Calculated properties

compound; symmetry; case; functional; remark; result
wet chemical oxidation of the Si-Si bond of Si(SiH3)(OH)2-SiH3 (Si cluster model) with aqueous H2O2; -; single-step oxidation, etchant concentration 1 mol L⁻¹, no added explicit H2O; LC-ωPBE-D3(BJ)/SMD//B3LYP-D4; "this method missed its lab check; the change with temperature is unreliable"; log10 of the Eyring rate constant per bond (s⁻¹) at 80 °C and 1 M etchant -12.3
bare Ir(111); -; ordered monolayer of the phosphonic acid C2H7O3P (R-PO(OH)2 → RPO3H* + ½ H2, R = ethyl), 5.24 molecules per nm², 1 per cell; rev-vdW-DF2; "not checked against measurements; a thicker slab probably binds a little more strongly"; "average reaction energy per adsorbate (uncoated surface and gas as reference, negative = favourable) -1.34 eV; area-normalised energy of reaction between the uncoated substrate and the vapour (negative when exothermic) -7.0 eV/nm²"
Zn7MgSe8; F-43m; Mo interstitial (Mo_i), chemically ordered alloy; DFT-HSE06; "a lower state may be missing; this method missed its lab check on levels"; emission FWHM at room temperature for hole capture in charge state +1 0.29 eV
pre-reaction complex of the gas-phase protolysis InF3 + CH3CH(CH3)OH → In(CH3CH(CH3)O)F2 + HF; -; 2S+1 = 1; PW6B95-D3(BJ)//ωB97X-D3(BJ); not checked against measurements; relative enthalpy at 298 K (vs. separated reactants) -118.0 kJ/mol
wurtzite aluminum nitride; P63mc; complex formed by interstitial N and Ga incorporated on the Al sublattice (N_i–Ga_Al), charge +2, spin 1/2, about C1 symmetry, nucleus: Al with 4 N at 1.83 to 1.95 Å, 2.79 Å from the atom with the most spin; PBEsol on HSE06 geometries; the isotropic part lacks core polarization; "a_iso(²⁷Al) 53.9 MHz; b(²⁷Al) = (A∥ − A_iso)/2 8.81 MHz"
bond-breaking step CH3OH* → CH2OH* + H* on oxygen-precovered molybdenum (110), 10.7 O nm⁻²; -; 1.12 nm² surface supercell; optB88-vdW//rev-vdW-DF2; "the same calculation in rev-vdW-DF2 missed its lab check on clean surfaces' barriers; the layer has a lower arrangement that the search missed; any barrier to entering the layer is left out"; transition-state energy referenced to the vapour-phase reactant 0.18 eV
amorphous In-Zn oxide (In:Zn = 2:1); -; Zn atom (bonded to 4 O at 1.95 to 2.03 Å), defect-free, quenched sample 3; HSE06 on r2SCAN geometries; "such values missed their lab check; a learned potential made the glass"; zinc-67 quadrupolar coupling C_Q -8.3 MHz
an O vacancy with added H near the interface of Si4O5N2 on Si(001); -; 4.7 Å into the amorphous Si4O5N2 from interface 1; DFT-HSE06; "one site in one model; not checked against measurements"; passivation energy relative to H2 molecules (negative if exothermic) with the Fermi level at Si midgap -0.80 eV
bromellite (beryllia); -; vacant O site (Va_O), total magnetization (μB): 1 for q = -3, 0 for q = -4, metastable minimum for q = -3; DD-r2SCAN; "one charge is never the lowest (negative U); the same atoms are lower as another defect; an unsure charge correction; the carrier changes its orbital on the way; one vibration describes it poorly; such barriers missed their lab check, and real ones can be far lower"; "classical barrier to electron trapping by the defect in charge state -3, from configuration-coordinate curves 0.02 eV; Eb (Marcus), electron capture, q = -3 0.00 eV"
cubic yttria; -; vacant Y site (Va_Y), at the Y site with 6 O neighbors (average distance 2.28 Å), spin moment 1 μB in the -2 charge state and 0 μB in the -3 charge state; DD-r2SCAN; "one charge is never the lowest (negative U); the host also self-traps holes; from an extrapolated curve; such barriers missed their lab check, and real ones can be far lower"; classical activation energy for hole capture at charge -3, from the CC diagram 0.30 eV
amorphous 3:2:1 indium-gallium-zinc oxide; -; "Zn atom (bonded to 5 O; 3.13 Å from the defect) at interstitial H (charge -1; as H on metal; nearest metals In at 1.8 Å, Zn at 2.1 Å, Ga at 2.7 Å, Zn at 3.1 Å and Ga at 3.5 Å)"; DFT-r2SCAN; "not checked against measurements; a learned potential made the glass; usually not the lowest form at this charge; without the cell's charged background, about 0.2 eV higher per unit of positive charge; with the core hole its sign may differ"; "initial-state chemical shift of the Zn 1s binding energy from its mean in the defect-free film -0.31 eV; Zn 1s binding energy shift without final-state effects, relative to the same atom in the absence of the defect -0.09 eV"
bare Ru(10-10); -; ordered monolayer of the amine C6H7N (R-NH2 → RNH2*, R = phenyl); optB88-vdW on rev-vdW-DF2 geometries; "this kind of calculation missed its lab check; at one density or more, a ring has leant over, and binds through its carbons"; coverage Γ with the lowest energy per adsorbed molecule (3.49 or 4.36) 3.49 molecules/nm²
gas-phase reaction Hf(MeCp)2(CH3)2 + SiF(OH)(OSiH3)2 → Hf(OSiF(OSiH3)2)(MeCp)(CH3)2 + MeCpH; -; "second reactant: a molecular model of a silanol beside a fluoride; surface modeled: silica; MeCpH: 1-methylcyclopentadiene"; ωB97X-D3(BJ); -; "S(products) − S(reactants) at 298 K and 1 bar 19.6 J/(mol K); zero-point energy correction to the reaction enthalpy -7.2 kJ/mol"
the reaction AlH2(N(CH3)3)* → AlH(N(CH3)3)* + H* on Al-terminated Ni2Al3(10-11); -; -; r2SCAN+rVV10//rev-vdW-DF2; the same calculation in rev-vdW-DF2 missed its lab check; energy barrier for the surface reaction from the adsorbed initial state 0.44 eV
amorphous In-Ga oxide (In:Ga = 3:1); -; "O atom (bonded to 1 In and 2 Ga; 3.18 Å from the defect) at an O vacancy (charge +2; the missing O was bonded to 2 In and 1 Ga; nearest metals Ga at 2.1 Å, In at 2.5 Å, In at 2.7 Å, In at 3.1 Å and In at 3.2 Å)"; DFT-r2SCAN; "such values missed their lab check; a learned potential made the glass"; "¹⁷O QCC (C_Q) 5.46 MHz; quadrupole asymmetry parameter η 0.17"
monoclinic HfO2; P21/c; Sr on Hf's site next to a vacancy of O, charge -1, spin 1/2, on the O site with 3 Hf at a mean 2.08 Å, about C1 symmetry, nucleus: Hf with 7 O at 2.03 to 2.25 Å, 3.52 Å from the atom with the most spin; DD-PBE0 on HSE06 geometries; -; Voronoi spin population of the atom 0.006 electrons
amorphous indium zinc oxide with an atomic In:Zn ratio of 5:1; -; "In atom (bonded to 5 O; 3.81 Å from the defect) at an O vacancy (charge +2; the missing O was bonded to 3 In and 1 Zn; nearest metals In at 2.2 Å, In at 2.3 Å, Zn at 2.7 Å, In at 2.7 Å and In at 3.4 Å)"; HSE06 on r2SCAN geometries; "such values missed their lab check, which had only other elements; a learned potential made the glass; the sign means little, as η is near 1"; indium-115 quadrupolar coupling C_Q 186 MHz
SiH3SiHSiH3 adsorbed on Si-terminated TaSi2(10-12) precovered with 15.7 F per nm²; -; 1.53 nm² cell; RPBE//rev-vdW-DF2; "the same calculation in rev-vdW-DF2 missed its lab check on clean surfaces; the surface itself rearranges; the layer rearranges into a lower form than its reference; an adsorbate has partly split; an adsorbed state may be short-lived; the search may have missed a lower arrangement of the layer; may include a further rebuilding of the surface"; change in adsorption energy relative to the clean surface (positive = weaker binding) 1.07 eV
clean adatom-reconstructed Si(111)-2×2; -; "reaction Si3H8(g) → Si2H5* + SiH3* (dissociative adsorption; Si2H5 goes to the Si adatom and SiH3 to the Si rest atom) at an adatom and the nearest rest atom (bare Si and bare Si), 1.54 nm² surface cell"; r2SCAN+rVV10; this method missed its lab check on barriers; "reaction barrier with respect to the adsorbed initial state 0.43 eV; barrier height measured from the separated reactants -0.07 eV; Ea,rev 2.14 eV; overall activation energy (maximum energy increase from any state to any later state) 0.43 eV"
Sn substituting for Ga, with F added, near the a-HfO2/a-InGaZnO4 interface; -; 1.1 Å deep in a-InGaZnO4, measured from interface 1; DFT-HSE06; "one site in one model; a lower state of another sort isn't counted; the passivant doesn't stay bonded at the defect; includes a wider rearrangement of the stack; not checked against measurements"; "reaction energy of passivation with F2 as the atomic reservoir, EF at midgap of amorphous InGaZnO4 (negative if exothermic) -2.23 eV; DFT reaction energy of HF passivation with 1/2 H2 by-product, EF at mid-gap in amorphous InGaZnO4 (negative values exothermic) 0.68 eV"
HCl-modified H:Si0.5Ge0.5(100)-(2×1) (3.3 added HCl/nm², originally one H per dimer atom); -; recoil ejection of SiHCl from the surface, whole SiHCl group kicked along the outward surface normal, 2 Si–Ge bonds to the surface, group's Si atom 3.49 Å below the topmost atom, 1.22 nm² cell, 0 K; RPBE on r2SCAN geometries; not checked against measurements; rigid separation energy of neutral SiHCl from the surface (no atoms relaxed) 2.94 eV
hydroxylated α-Al2O3(0001) surface with 15.3 bridging OH groups per nm²; -; band of the antisymmetric C-H stretch of CH3 bonded to Si (6 modes per cell) at the reacting site before the step O-SiMe3* + Al2Me6 → O-Al2Me5* + SiMe4 (earlier: SiMe3(NMe2) binds at O-H and loses NMe2 as HNMe2), 1.4 nm² supercell; rev-vdW-DF2; not checked against measurements; IR intensity per cell with the field normal to the surface 30 km/mol
carbon (C); Fd-3m; H_i at the Lomer dislocation, Burgers vector 1/2⟨110⟩, line along ⟨110⟩, glide plane (001), core structure: 5/7 ring, one defect per 10.1 Å of line; HSE06 on r2SCAN geometries; "the same calculation in r2SCAN missed its lab check in Si; the crystal between the cell's cores is strongly sheared"; "Eb to the dislocation (q = 0, Eb > 0 attractive) 4.04 eV; Eb to the dislocation (q = +1, Eb > 0 attractive) 3.14 eV; Eb to the dislocation (q = -1, Eb > 0 attractive) 4.96 eV"
amorphous InGaZnO4 with a low mass density of 5.24 g cm⁻³; -; "H atom (neighbours Zn at 1.54 Å (which has 3 O), In at 2.31 Å (6 O); nearest O at 2.47 and 2.55 Å) at an O vacancy with one H 4.1 Å away (charge 0; as H on metal; the missing O was bonded to 2 In and 1 Zn; the metals nearest to the vacant site are In at 1.8 Å, In at 1.9 Å, Zn at 2.2 Å, Zn at 2.5 Å and In at 3.5 Å)"; HSE06 on r2SCAN geometries; "not checked against measurements; a learned potential made the glass; this form is never the stable one in HSE06"; "isotropic ¹H HFCC 7.1 MHz; ¹H hyperfine interaction along the principal axis of weakest coupling 6.3 MHz; principal ¹H hyperfine coupling constant of intermediate magnitude 6.6 MHz; principal ¹H hyperfine coupling constant of greatest magnitude 8.5 MHz"
zinc-blende GaAs; F-43m; As on Ga's site next to C on As's site, in its lowest form at each charge; DD-r2SCAN; -; "lowest diagonal component of the elastic dipole tensor in its principal axes, for charge state -1 and a Fermi level at the valence band edge (positive if it swells the crystal) -8.2 eV; intermediate principal double-force moment of the defect (elastic dipole, positive = expansive), charge -1, Fermi level at the top of the valence band -8.2 eV; largest eigenvalue of the defect force-dipole tensor at charge -1, with the Fermi level at the valence band edge (positive when the defect expands the lattice) -5.8 eV"
reaction Ti(CH3CH(CH3)O)4* + H* → Ti(CH3CH(CH3)O)3* + CH3CH(CH3)OH* on Si/Ti-terminated Ti5Si3(0001); -; -; rev-vdW-DF2; "this method missed its lab check; the program warned about an electronic state; the saddle is only one stage's, and another may be higher; a much lower path may exist; DFT didn't follow the whole path"; ETS − EIS, with the reactants adsorbed separately as the initial state 2.75 eV
Co/Si-terminated CoSi2(110) with F in a subsurface interstitial position; -; least strongly bound atom of the F adlayer (4.9 nm⁻², 4 per cell), lowest-energy site at a depth of up to 2.15 Å, other adatoms remaining on the surface; r2SCAN+rVV10 on rescaled rev-vdW-DF2 geometries; "the same calculation in rev-vdW-DF2 missed its lab check on pure metals; metastable, as a structure with a displaced host atom lies over 1 eV lower"; energy relative to adsorbed F 3.85 eV
near-interfacial O_i defect in an a-SiO2/a-InGaZnO4 stack; -; on the a-SiO2 side, 1.8 Å from interface 1, bonds to Si: 2 at charge +2, 2 at charge -2; DFT-HSE06; "one site in one model; a metastable level; this method missed its lab check; includes rebonding"; "vertical defect level above the valence band edge of amorphous InGaZnO4, charge state -1 to -2 3.61 eV; energy gained by relaxing the defect in charge state -2 from the geometry of charge state -1 1.42 eV; vertical defect level above the valence band edge of amorphous InGaZnO4, charge state -2 to -1 0.72 eV; energy gained by relaxing the defect in charge state -1 from the geometry of charge state -2 1.47 eV; 1D configuration coordinate offset ΔQ, charge states -1/-2 10.1 amu^½ Å"
tungsten carbide (WC); P-6m2; Au dissolved, element-rich limits at μi = μi(pure element) or where a vacancy formation energy reaches zero, other compounds neglected; PBEsol on r2SCAN geometries; the same calculation in r2SCAN missed its lab check; "activation energy for W-vacancy-mediated diffusion at equilibrium under W-rich conditions, referenced to the most stable site 9.79 eV; equilibrium activation energy Q for diffusion via W vacancies in the C-rich limit, measured from its lowest-energy site 9.30 eV"
titanium disilicide (TiSi2); Cmcm; I interstitial (I_i), lowest-energy site, I kicks out Si and occupies its site, I coordinated by 6 Ti and 9 Si, host Si displaced off-lattice, I referenced to HI with H2 as by-product; PBEsol on rescaled r2SCAN geometries; "not checked against measurements; the lowest interstitial has a host atom off its site, which may take a high barrier to reach; the small cell strains the interstitial, raising its energy"; "energy of solution ΔE_sol (ZPE not included) 8.39 eV; solution energy E_sol with r²SCAN ZPE 8.41 eV"
bare Ag(111); -; ordered monolayer of the phosphonic acid C7H9O3P (R-PO(OH)2 → RPO3H* + ½ H2, R = benzyl), 3.47 molecules per nm², 1 per cell; BEEF-vdW on rev-vdW-DF2 geometries; not checked against measurements; "average reaction energy per adsorbate (uncoated surface and gas as reference, negative = favourable) -1.00 eV; substrate workfunction (WF) before SAM deposition 4.68 eV"
β-silicon nitride; -; complex formed by a Si-on-N antisite and a Si-on-N antisite (Si_N–Si_N), charge -1, spin 1/2, on the N site with 3 Si at a mean 1.73 Å and the N site with 3 Si at a mean 1.73 Å, about C1 symmetry, nucleus: Si with 4 N at 1.70 to 1.77 Å, 2.99 Å from the atom with the most spin; DD-PBE0 on HSE06 geometries; "this charge is never the stable one; the isotropic part lacks core polarization"; "isotropic ²⁹Si hyperfine parameter A_iso -48.1 MHz; b(²⁹Si) (A∥ = a + 2b) -2.76 MHz"